{"compound": "ordered In0.5GaAl0.5Se3", "space_group": "R3", "system": "-2% uniaxial deformation along [0001]", "method": "DFT-LDA", "calculated band gap [eV]": 0.00}
{"compound": "Mg3HgZn2O6", "space_group": "P3m1", "method": "DFT (PBEsol)", "density [g/cm³]": 5.488, "mean distance to the nearest neighbour [Å]": 1.988, "lattice constant a [Å]": 3.289, "lattice constant c [Å]": 16.16, "mean distance from the Hg site to its 4 nearest neighbours [Å]": 2.235}